trigonal intermetallic HfMn8Al3 in #156, neutral Al vacancy (next to 4 Al and 12 Mn), 36-atom host supercell | r2SCAN+rVV10 (remark: doubtful: the run may have ended in a false, metastable or unconverged electronic or spin state) | near-Fermi-level density of states (DOS, window half-width ≈ 0.4 eV) 0.927 states/eV per atom | spin polarization around the Fermi energy -7.63 % | total magnetic moment per cell 46.81 μB | highest spin magnetic moment among all atomic sites 2.816 μB
PdAu in C2/m, neutral Au vacancy, 36-atom cell | r2SCAN | near-Fermi-level density of states (DOS, window half-width ≈ 0.4 eV) 0.930 states/eV per atom
Zr2CuSi4 in Cmcm, Hf substituting for Zr (10-fold site), 25% Hf | AM05 | near-Fermi-level density of states (DOS, window half-width ≈ 0.4 eV) 0.274 states/eV per atom
monoclinic intermetallic Hf2Ni3Cu4 in #12, Mn at the Hf position, sublattice concentration 1/8 | EV93 | near-Fermi-level density of states (DOS, window half-width ≈ 0.4 eV) 0.557 states/eV per atom | spin polarization around the Fermi energy -0.45 % | total magnetic moment per cell 4.102 μB | highest spin magnetic moment among all atomic sites 3.820 μB
monoclinic In7As3Sb4 in #12, Si at the In position (next to 1 As and 5 Sb), sublattice concentration 1/21 | r2SCAN+SOC | near-Fermi-level density of states (DOS, window half-width ≈ 0.4 eV) 0.458 states/eV per atom
Ti3AgS6 in P-31c, neutral Ti interstitial, 40-atom cell | HSE06 | near-Fermi-level density of states (DOS, window half-width ≈ 0.4 eV) 0.408 states/eV per atom
hexagonal intermetallic Sc3Ir2In3 in #189, neutral Sc vacancy, 24-atom host supercell | PBEsol | near-Fermi-level density of states (DOS, window half-width ≈ 0.4 eV) 0.670 states/eV per atom
monoclinic Hf2ZrV2Se10 (hafnium zirconium vanadium selenide) in #12, P at the Se position (next to 2 Hf and 1 V), 5% P doping | HSE06+D3(BJ) (remark: doubtful: the cells may differ in a second way, such as a distortion that only some of them made, so their differences needn't come from the stated change) | near-Fermi-level density of states (DOS, window half-width ≈ 0.4 eV) 0.158 states/eV per atom | spin polarization around the Fermi energy 18.25 % | total magnetic moment per cell 3.973 μB
monoclinic Y4SnSbSeS in #10 | HSE06 | near-Fermi-level density of states (DOS, window half-width ≈ 0.4 eV) 0.253 states/eV per atom | Voigt–Reuss–Hill shear modulus 43.34 GPa | isotropic Young's modulus in the Voigt–Reuss–Hill (VRH) scheme 107.4 GPa | highest Γ-point phonon frequency of the simulation cell 224.5 cm-1 | mixing enthalpy with respect to P2/m Y4SnSbSe2 and P2/m Y4SnSbS2 0.969 meV atom⁻¹ | Poisson's ratio (Hill) 0.239
tetragonal Y5Bi4Se (yttrium bismuth selenide) in #87 | PBEsol | near-Fermi-level density of states (DOS, window half-width ≈ 0.4 eV) 0.270 states/eV per atom
Gd2Ni12As7 in P-6, Lu substituting for Gd (15-fold site), 1 in 4 | PBEsol | near-Fermi-level density of states (DOS, window half-width ≈ 0.4 eV) 0.605 states/eV per atom | spin polarization around the Fermi energy -6.09 % | total magnetic moment per cell 21.22 μB | highest spin magnetic moment among all atomic sites 6.977 μB
tetragonal intermetallic Au8Sn in #139, Bi at the Sn position, sublattice concentration 1/8 | WC | near-Fermi-level density of states (DOS, window half-width ≈ 0.4 eV) 0.304 states/eV per atom
rhombohedral Ti3CrCN3 in #160, Sn at the Ti position (site 1 of 3), 16.7% Sn doping | PBEsol | near-Fermi-level density of states (DOS, window half-width ≈ 0.4 eV) 0.341 states/eV per atom | spin polarization around the Fermi energy 5.02 % | total magnetic moment per cell 4.373 μB | highest spin magnetic moment among all atomic sites 2.127 μB
triclinic intermetallic Ca3Cu8Ga3 in #2 | PBEsol | near-Fermi-level density of states (DOS, window half-width ≈ 0.4 eV) 0.419 states/eV per atom
TaMo2ReSe8 in Pmm2 | vdW-DF-C09 | near-Fermi-level density of states (DOS, window half-width ≈ 0.4 eV) 0.431 states/eV per atom | highest spin magnetic moment among all atomic sites 0.000 μB
BaLaPd2As2 in P-3m1, neutral Ba vacancy, 24-atom cell | vdW-DF-cx | near-Fermi-level density of states (DOS, window half-width ≈ 0.4 eV) 0.658 states/eV per atom
Fe3Al in Fm-3m, Pb substituting for Al, 25% Pb | r2SCAN | near-Fermi-level density of states (DOS, window half-width ≈ 0.4 eV) 0.721 states/eV per atom | spin polarization around the Fermi energy -53.06 % | total magnetic moment per cell 30.42 μB | highest spin magnetic moment among all atomic sites 2.754 μB
trigonal intermetallic Mg7In2 in #162 | MS2 | near-Fermi-level density of states (DOS, window half-width ≈ 0.4 eV) 0.394 states/eV per atom
hexagonal TaNbC2 (tantalum niobium carbide) in #187, Si at the C position (next to 3 Nb and 2 Ta), sublattice concentration 1/16 | HISS (remark: doubtful) | near-Fermi-level density of states (DOS, window half-width ≈ 0.4 eV) 0.290 states/eV per atom
tetragonal YRhBC in #129 | TM | near-Fermi-level density of states (DOS, window half-width ≈ 0.4 eV) 0.461 states/eV per atom
triclinic Pd8SnAs2 (palladium tin arsenide) in #2 | r2SCAN | near-Fermi-level density of states (DOS, window half-width ≈ 0.4 eV) 0.380 states/eV per atom
trigonal intermetallic Sc6PtBi2 in #157 | MS2 | near-Fermi-level density of states (DOS, window half-width ≈ 0.4 eV) 1.136 states/eV per atom
monoclinic Ba4C4BrCl in #5 | LDA (remark: doubtful: the average over energy may be far from the value at the Fermi level itself, and can even change the other way) | near-Fermi-level density of states (DOS, window half-width ≈ 0.4 eV) 0.362 states/eV per atom
monoclinic MgRuO4 (magnesium ruthenium oxide) in #13 | vdW-DF2 | near-Fermi-level density of states (DOS, window half-width ≈ 0.4 eV) 0.640 states/eV per atom
TiNiAl5 in P4/mmm, Ag substituting for Ni, 1 in 4 | r2SCAN | near-Fermi-level density of states (DOS, window half-width ≈ 0.4 eV) 0.459 states/eV per atom
tetragonal W5Ge4Si6 in #107, Bi at the Ge position (site 3 of 4), 12.5% Bi doping | MS0 | near-Fermi-level density of states (DOS, window half-width ≈ 0.4 eV) 0.208 states/eV per atom
tetragonal intermetallic Zr2MnCu in #123, Ti at the Mn position, sublattice concentration 1/8 | r2SCAN | near-Fermi-level density of states (DOS, window half-width ≈ 0.4 eV) 0.841 states/eV per atom | spin polarization around the Fermi energy 2.30 % | total magnetic moment per cell 2.107 μB | highest spin magnetic moment among all atomic sites 1.450 μB
Ca5Ge3O in Fmmm | HSEsol | near-Fermi-level density of states (DOS, window half-width ≈ 0.4 eV) 0.430 states/eV per atom
HfZrTaS6 in P3m1 | r2SCAN+rVV10 | near-Fermi-level density of states (DOS, window half-width ≈ 0.4 eV) 0.263 states/eV per atom
orthorhombic SrTcO3 (strontium technetium oxide) in #74 | r2SCAN | near-Fermi-level density of states (DOS, window half-width ≈ 0.4 eV) 0.642 states/eV per atom
trigonal VTaCSi in #164, neutral native Ta interstitial, 32-atom host supercell | r2SCAN | near-Fermi-level density of states (DOS, window half-width ≈ 0.4 eV) 0.444 states/eV per atom
tetragonal HfTiAs (hafnium titanium arsenide) in #139 | HSE06 | near-Fermi-level density of states (DOS, window half-width ≈ 0.4 eV) 0.406 states/eV per atom